Computed values

Within MS2, YTiPt₂ (P4/mmm) is found to have a N(E) within ~0.2 eV of EF of 0.700 states/eV per atom and a mean magnitude of the group velocity on the Fermi surface of 4.120 10⁵ m/s.